DFT results

Crystal	Symmetry	System	Method	non-dissociative H2S adsorption energy with the r2SCAN functional [eV]
Ca3Pd2Zn2As4	P-3m1	(0001) surface	r2SCAN	-0.38
Pd3B(001) surface	#62	-	r2SCAN	-0.75
W3NiB3(130) surface	#63	-	r2SCAN	-1.30
HfNi3Si2(11-3) surface	#12	-	r2SCAN	-0.98